DFT results

- NaBi [P4/mmm], (110) surface, 9.6 Å film: DFT (PBEsol) average distance from each atom to its closest neighbor 3.249 Å, slab thickness between the outermost nuclei 7.600 Å, minimum interatomic distance 3.144 Å
- MoRu [P6̄m2], (112̄0) surface, 5.5 Å thin film: DFT (PBEsol) average distance from each atom to its closest neighbor 2.570 Å, slab thickness between the outermost nuclei 3.773 Å, minimum interatomic distance 2.560 Å
- ScVTe₁₀ [Amm2], freestanding sheet, thickness of 2 layers: PBE+D3(BJ) average distance from each atom to its closest neighbor 2.830 Å, separation of the outermost nuclei along the surface normal 12.37 Å, mean layer spacing 7.171 Å
- PdNi2 [P-3m1], (10-10) surface, 6.9 Å film: DFT (PBE) average distance from each atom to its closest neighbor 2.453 Å, slab thickness between the outermost nuclei 5.442 Å, minimum interatomic distance 2.381 Å
- MgZn2-type ZrOs₂, (101̄0) surface, 4.5 Å thin film: r2SCAN meta-GGA average distance from each atom to its closest neighbor 2.629 Å, slab thickness between the outermost nuclei 3.104 Å, minimum interatomic distance 2.410 Å
- Ti2Sb [I4/mmm], (001) surface, 7.4 Å film: DFT (PBE) average distance from each atom to its closest neighbor 2.773 Å, slab thickness between the outermost nuclei 4.370 Å, minimum interatomic distance 2.773 Å
- MnP-type PdGe [Pnma], (001) surface, 6.3 Å film: DFT (PBE) average distance from each atom to its closest neighbor 2.511 Å, slab thickness between the outermost nuclei 5.154 Å, minimum interatomic distance 2.508 Å
- Au₄O₃S₃ [C2], (100) surface, 12.9 Å thin film: DFT-LDA average distance from each atom to its closest neighbor 2.083 Å, slab thickness between the outermost nuclei 12.74 Å, minimum interatomic distance 1.920 Å
- In₂AlAsSb₂ [P3m1], (112̄0) surface, 6.6 Å thin film: DFT (PBEsol) average distance from each atom to its closest neighbor 2.651 Å, slab thickness between the outermost nuclei 5.220 Å, minimum interatomic distance 2.470 Å
- Ga3As2Sb [P3m1], (11-20) surface, 8.2 Å film: DFT (PBEsol) average distance from each atom to its closest neighbor 2.474 Å, slab thickness between the outermost nuclei 7.205 Å, minimum interatomic distance 2.429 Å
- A-La₂O₃, (001) surface, 18.1 Å thin film: DFT (PBEsol) average distance from each atom to its closest neighbor 2.416 Å, slab thickness between the outermost nuclei 16.26 Å, minimum interatomic distance 2.336 Å
- marcasite FeTe₂, (010) surface, 12.3 Å thin film: DFT (PBEsol) (remark: doubtful) average distance from each atom to its closest neighbor 2.472 Å, slab thickness between the outermost nuclei 11.16 Å, minimum interatomic distance 2.392 Å
- Ba₂CdAs₂ [Cmc2₁], (100) surface, 9.1 Å thin film: DFT (PBEsol) average distance from each atom to its closest neighbor 2.851 Å, slab thickness between the outermost nuclei 7.188 Å, minimum interatomic distance 2.620 Å
- FeMoSi₂ [P2₁], (001) surface, 4.7 Å thin film: DFT (PBEsol) average distance from each atom to its closest neighbor 2.385 Å, slab thickness between the outermost nuclei 3.277 Å, minimum interatomic distance 2.339 Å
- NiCu₅ [C2/m], (010) surface, 5.4 Å thin film: DFT (PBE) average distance from each atom to its closest neighbor 2.514 Å, slab thickness between the outermost nuclei 3.623 Å, minimum interatomic distance 2.494 Å
- ordered Zr₀.₂₅Ti₀.₇₅N [C2/m], (010) surface, 7.6 Å thin film: DFT (PBEsol) average distance from each atom to its closest neighbor 2.022 Å, slab thickness between the outermost nuclei 6.069 Å, minimum interatomic distance 1.933 Å